Computed values

Formula, System, Theory, Remark, Result
gas-phase reaction OsO → Os + O, -, CCSD(T)//PBE0-D3(BJ), not checked against measurements; spin-orbit coupling is treated only roughly; a ground state's spin is unsure; the program warned about an electronic state, reaction enthalpy for bond cleavage at 298 K 429.4 kJ/mol
(2×1) phase of Cl-covered Si(001), "reaction SiCl2(g) + Cl* → SiCl3* (insertion in a surface bond) at a surface Ge atom next to Ge, 2.36 nm² cell", RPBE//r2SCAN+rVV10, not checked against measurements, reactant adsorption energy (negative if bound) 0.15 eV; reaction energy from separated reactants to product -0.64 eV